compound  symmetry  theory  ρ [g/cm³]  decomposition energy (negative if stable) [meV per atom]  cohesive energy [eV atom⁻¹]  electronic density of states at the Fermi level N(E_F) [per eV per atom]
GaNiNp  P-62m, hexagonal  r²SCAN  11.42  -70  4.45  0.79